Computed values

When Sc-substituted AlN in the layered hexagonal phase, kept flat, with Sc at 37.5% cation-site occupancy (fully relaxed Al30Sc18N48 supercell, one special quasi-random structure) is calculated with r²SCAN+rVV10, the volume per cation site is 22.10 Å³ and the c/a ratio is 1.245.
We ran r²SCAN+rVV10 on wurtzite Al0.83Sc0.17N containing 12.5 at.% indium relative to total cations (σ = 0, Al34Sc8In6N48 SQS (one configuration), homogeneous P reversal, wurtzite → h-BN-like → inverted wurtzite) and found that its volume per cation site (at the transition state) is 21.88 Å³, its c/a ratio (at the transition state) is 1.281 and its calculated band gap (at the transition state) is 2.64 eV.
We ran r²SCAN+rVV10 on polar Pca2₁ ZrO2 containing Fe on 12.5% of cation sites together with compensating O-site vacancies on 3.12% of O sites (fully relaxed, one Zr28Fe4O62 SQS, uniform shift-across (SA) switching path through Pbcm, O passing through the cation planes) (remark: includes an atom's hop to another site; an electronic state is unsure) and found that its volume per cation site (at the transition state) is 32.98 Å³ and its calculated band gap (at the transition state) is 1.65 eV.
We ran r²SCAN+rVV10 on Ga-substituted Al0.75Sc0.25N in the layered hexagonal phase, kept flat, with Ga at 25% cation-site occupancy (fully relaxed Al24Sc12Ga12N48 supercell, one special quasi-random structure) and found that its volume per cation site is 21.81 Å³ and its c/a ratio is 1.279.
We ran r²SCAN+rVV10 on ZB GaN containing 25% strontium and 25% tin (cation basis) (fully relaxed Ga24Sr12Sn12N48 supercell, one special quasi-random structure) and found that its volume per cation site is 28.76 Å³.
We ran r²SCAN+rVV10 on ZB AlN containing 16.7% boron and 16.7% yttrium (cation basis) (fully relaxed Al32B8Y8N48 supercell, one special quasi-random structure) and found that its volume per cation site is 21.59 Å³.
We ran r²SCAN+rVV10 on wurtzite GaN with In on 33.3% of the cation sites ((0001) film at +2% biaxial strain, one quasi-random Ga32In16N48 cell, uniform polarization reversal through the layered hexagonal structure) and found that its volume per cation site (at the transition state) is 24.59 Å³, its c/a ratio (at the transition state) is 1.495 and its calculated band gap (at the transition state) is 1.38 eV.
We ran r²SCAN+rVV10 on P42/nmc tetragonal ZrO2 containing 3.12% indium and 3.12% niobium on the metal sites (fully relaxed Zr30InNbO64 supercell, one special quasi-random structure) and found that its volume per cation site is 33.64 Å³.
When gallium-doped Hf0.5Zr0.5O2, monoclinic P21/c polymorph, 6.25% cation-site substitution, 1.56% of O sites vacant as compensation (lattice-matched to the polar phase's (001) plane under 0% biaxial strain, own minimum-energy orientation, cation disorder from a single Hf15Zr15Ga2O63 SQS) is calculated with r²SCAN+rVV10, the volume per cation site is 34.29 Å³ and the mean in-plane stress (positive if tensile) is -0.2 GPa.
We ran r²SCAN+rVV10 on o-ZrO2:Si (Pca2₁, 6.25% of cations) with the dopants filling successive neighbouring cation planes stacked along [010] (zero stress, Zr30Si2O64 supercell, homogeneous switching via Pbcm with O atoms crossing the cation planes) and found that its volume per cation site (at the transition state) is 33.09 Å³ and its calculated band gap (at the transition state) is 4.01 eV.
We ran r²SCAN+rVV10 on monoclinic HfO2, space group P21/c, with Si substituted on 6.25% of the cation sublattice (lattice-matched to the polar phase's (001) plane under +2% biaxial strain, own minimum-energy orientation, cation disorder from a single Hf30Si2O64 SQS) and found that its volume per cation site is 34.34 Å³ and its mean in-plane stress (positive if tensile) is 1.7 GPa.
We ran r²SCAN+rVV10 on polar orthorhombic ZrO2 whose cation sites are 12.5% Al and 6.25% Si, with 3.12% of the O sites vacant to compensate (fully relaxed Zr26Al4Si2O62 supercell, one special quasi-random structure) (remark: the polar phase is strongly distorted) and found that its volume per cation site is 33.10 Å³ and its mean polar displacement of the anions from their fluorite sites is 0.157 Å.
We ran r²SCAN+rVV10 on Gd-doped tetragonal (P42/nmc) Hf0.5Zr0.5O2 with Gd on 6.25% of cation sites and compensating vacancies on 1.56% of O sites (lattice-matched to the polar phase's (001) plane under +3% biaxial strain, own minimum-energy orientation, cation disorder from a single Hf15Zr15Gd2O63 SQS) (remark: the tetragonal cell is distorted, and is tetragonal only on average) and found that its volume per cation site is 35.42 Å³ and its mean in-plane stress (positive if tensile) is 9.5 GPa.
We ran r²SCAN+rVV10 on monoclinic Hf0.5Zr0.5O2, space group P21/c, with Ge substituted on 6.25% of the cation sublattice (lattice-matched to the polar phase's (111) plane under +3% biaxial strain, own minimum-energy orientation, cation disorder from a single Hf15Zr15Ge2O64 SQS) and found that its volume per cation site is 33.92 Å³ and its mean in-plane stress (positive if tensile) is 1.2 GPa.
When wurtzite AlN containing 16.7 at.% boron relative to total cations ((0001) film, +3% epitaxial strain, one Al40B8N48 SQS supercell) is calculated with r²SCAN+rVV10, the volume per cation site is 19.92 Å³, the c/a ratio is 1.531, the mean internal parameter u is 0.3856 and the mean in-plane stress (positive if tensile) is 10.7 GPa.
When wurtzite AlN containing 33.3 at.% scandium relative to total cations ((0001) film, -3% epitaxial strain, one Al32Sc16N48 SQS supercell) is calculated with r²SCAN+rVV10, the volume per cation site is 22.39 Å³, the c/a ratio is 1.633, the mean internal parameter u is 0.3799 and the mean in-plane stress (positive if tensile) is -10.1 GPa.
We ran r²SCAN+rVV10 on polar orthorhombic (Pca21) ZrO2 with Gd on 6.25% of the cation sites and compensating vacancies on 1.56% of the O sites ((001) film at 0% biaxial strain, one quasi-random Zr30Gd2O63 cell) and found that its volume per cation site is 34.40 Å³, its mean polar displacement of the anions from their fluorite sites is 0.260 Å and its mean in-plane stress (positive if tensile) is 0.0 GPa.
We ran r²SCAN+rVV10 on wurtzite Al0.83Sc0.17N with Lu on 12.5% of the cation sites (stress-free, one quasi-random Al34Sc8Lu6N48 cell, lowest unconstrained path found for polarization reversal in 48 formula units) and found that its volume per cation site (at the transition state) is 23.51 Å³, its c/a ratio (at the transition state) is 1.542 and its calculated band gap (at the transition state) is 3.28 eV.
When Nb,N-codoped polar orthorhombic HfO2 (Pca2₁) with Nb on 12.5% of cation sites and N on 6.25% of anion sites (stress-free, one SQS (Hf28Nb4O60N4), homogeneous switching, polar layers become spacers and spacers become polar) is calculated with r²SCAN+rVV10, the volume per cation site (at the transition state) is 34.93 Å³ and the calculated band gap (at the transition state) is 3.13 eV.
We ran r²SCAN+rVV10 on Sr-doped tetragonal (P42/nmc) Hf0.5Zr0.5O2 with Sr on 6.25% of cation sites and compensating vacancies on 3.12% of O sites (lattice-matched to the polar phase's (111) plane under -2% biaxial strain, own minimum-energy orientation, cation disorder from a single Hf15Zr15Sr2O62 SQS) (remark: the tetragonal cell is distorted, and is tetragonal only on average) and found that its volume per cation site is 33.56 Å³ and its mean in-plane stress (positive if tensile) is -3.6 GPa.
We ran r²SCAN+rVV10 on tetragonal (P42/nmc) HfO2 with Ti on 12.5% of the cation sites (clamped to the polar phase's (001) plane at 0% biaxial strain, in its own lowest orientation, one quasi-random Hf28Ti4O64 cell) (remark: the tetragonal cell is distorted, and is tetragonal only on average) and found that its volume per cation site is 32.78 Å³ and its mean in-plane stress (positive if tensile) is -2.5 GPa.
When layered hexagonal (held flat) Al0.75Sc0.25N with La on 8.33% of the cation sites (clamped to the wurtzite phase's (0001) plane at -2% biaxial strain, one quasi-random Al32Sc12La4N48 cell) is calculated with r²SCAN+rVV10, the volume per cation site is 22.60 Å³, the c/a ratio is 1.555 and the mean in-plane stress (positive if tensile) is -27.4 GPa.
When polar Pca2₁ HfO2 containing Ca on 3.12% of cation sites together with compensating O-site vacancies on 1.56% of O sites ((001) film, -3% biaxial strain, Hf31CaO63 SQS cell, homogeneous polarization switching with polar and spacer layers interchanged) is calculated with r²SCAN+rVV10, the volume per cation site (at the transition state) is 31.90 Å³ and the calculated band gap (at the transition state) is 4.38 eV.
When antipolar ZrO2 (orthorhombic, Pbca, No. 61) with site occupancies of 6.25% Y (cation) and 3.12% F (anion) (fully relaxed Zr30Y2O62F2 supercell, one special quasi-random structure) is calculated with r²SCAN+rVV10, the volume per cation site is 34.02 Å³.
We ran r²SCAN+rVV10 on polar Pca2₁ Hf0.5Zr0.5O2 containing Fe on 12.5% of cation sites together with compensating O-site vacancies on 3.12% of O sites (0 GPa, one Hf14Zr14Fe4O62 quasirandom supercell, spatially uniform +P to −P switching, tetragonal pathway) and found that its volume per cation site (at the transition state) is 33.33 Å³ and its calculated band gap (at the transition state) is 1.88 eV.
When polar orthorhombic (Pca21) ZrO2 with La on 3.12% of the cation sites and F on 1.56% of the anion sites (stress-free, one quasi-random Zr31LaO63F cell) is calculated with r²SCAN+rVV10, the volume per cation site is 34.31 Å³ and the mean polar displacement of the anions from their fluorite sites is 0.285 Å.
When polar Pca2₁ HfO2 containing Al on 6.25% of cation sites together with compensating O-site vacancies on 1.56% of O sites ((111) film, εxx = εyy = 0%, single SQS cell (Hf30Al2O63), lowest unconstrained switching pathway found, 32 f.u. switched) is calculated with r²SCAN+rVV10, the volume per cation site (at the transition state) is 33.16 Å³ and the calculated band gap (at the transition state) is 4.34 eV.
We ran r²SCAN+rVV10 on wurtzite GaN alloyed with Sc at 41.7% of cation sites, with Sc filling contiguous (0001) planes in turn (Ga28Sc20N48 cell at its equilibrium lattice parameters) and found that its volume per cation site is 25.08 Å³, its c/a ratio is 1.601 and its mean internal parameter u is 0.3816.
We ran r²SCAN+rVV10 on Mo-doped polar orthorhombic (Pca2_1) ZrO2 with Mo on 12.5% of the cation sites and compensating vacancies on 6.25% of the cation sites (0 GPa, one Zr26Mo4O64 quasirandom supercell, spatially uniform +P to −P switching, tetragonal pathway) (remark: the tetragonal structure is distorted) and found that its volume per cation site (at the transition state) is 34.23 Å³ and its calculated band gap (at the transition state) is 1.54 eV.
We ran r²SCAN+rVV10 on polar orthorhombic (Pca21) ZrO2 with C on 3.12% of the cation sites (stress-free, one quasi-random Zr31CO64 cell, lowest unconstrained path found for polarization reversal in 32 formula units) and found that its volume per cation site (at the transition state) is 34.39 Å³ and its calculated band gap (at the transition state) is 4.41 eV.
We ran r²SCAN+rVV10 on Sm-doped tetragonal (P42/nmc) Hf0.5Zr0.5O2 with Sm on 12.5% of cation sites and compensating vacancies on 3.12% of O sites (fully relaxed Hf14Zr14Sm4O62 supercell, one special quasi-random structure) (remark: the tetragonal cell is distorted, and is tetragonal only on average; nearer to cubic than to tetragonal) and found that its volume per cation site is 34.00 Å³.
When polar orthorhombic (Pca21) ZrO2 with Ce on 6.25% of the cation sites, with the dopants filling adjacent cation planes in turn, normal to the polar phase's b axis (stress-free, Zr30Ce2O64 cell) is calculated with r²SCAN+rVV10, the volume per cation site is 34.36 Å³ and the mean polar displacement of the anions from their fluorite sites is 0.281 Å.